Computed values

## griceite (lithium fluoride), chlorine dopant on a fluorine site, 1/27 substitution
HSE06 results
calculated largest eigenvalue gap in the neighborhood of the Fermi level: 9.984 eV
calculated ε(lowest unoccupied) − ε(highest occupied): 9.984 eV
lab value: undoped LiF (rock salt, Fm-3m): band gap 13.7 eV (mostly low-temperature values)

## tetragonal lutetium arsenate (LuAsO4) (I4_1/amd, #141), molybdenum dopant on an arsenic site, 1/8 substitution
PBE0 results
calculated largest eigenvalue gap in the neighborhood of the Fermi level: 3.429 eV
calculated ε(lowest unoccupied) − ε(highest occupied): 2.662 eV
net spin magnetic moment per cell: 1 Bohr magnetons
largest on-site spin moment: 0.435 Bohr magnetons